First-principles data

We ran DFT (r2SCAN) on Li₃FeN₂ in P1 and found that its volume per atom is 9 Å³ per atom.
We ran DFT (r2SCAN) on Li₂ZnH₄ in Fd-3m and found that its enthalpy of formation is -0.3 eV atom⁻¹.